With r2SCAN meta-GGA, we obtain for yttrium cobalt silicide (YCo₃Si) (I4̄m2) a total magnetic moment per atom of 0.8 μ_B/atom.